HfZrO4 (space group Pc), F on O's site next to La on Zr's site, polar orthorhombic phase, Hf and Zr in alternate (001) planes, charge 0, on the O site with 2 Zr at 2.04 to 2.16 Å and 1 Hf at 2.13 Å; r2SCAN (remark: such values missed their lab check); ΔEB(O 1s) w.r.t. perfect bulk (initial-state approx., 1 atom, 2.4 Å from defect center) -0.21 eV; initial-state ΔEB(O 1s), defective minus perfect crystal, for a single atom 2.6 Å from the defect centre (lower signed value of 2 site types there) -0.13 eV; initial-state O 1s core-level shift (CLS, binding-energy scale) from pristine bulk for one atom in the shell 2.6 Å from the defect center, higher in value of the shell's 2 site classes 0.17 eV; ΔEB(O 1s) w.r.t. perfect bulk (initial-state approx., 1 atom, 2.7 Å from defect center) -0.24 eV; initial-state ΔEB(O 1s), defective minus perfect crystal, for a single atom 3.0 Å from the defect centre (lower signed value of 2 site types there) -0.21 eV; mean O 1s BE shift vs. defect-free bulk in the initial-state approximation (2 atoms 3.0 Å from the defect centre, higher-valued of 2 groups at this distance) 0.06 eV